DFT results

Crystal; Space group; Method; Remark; Formation energy referenced to the Imm2 phases of HfZr2Ni3Sn3 and HfTi2Ni3Sn3 [meV/atom]
HfZrTiNi3Sn3; Cm; r2SCAN+rVV10; doubtful: it includes the strain energy of another functional's geometry; 6.361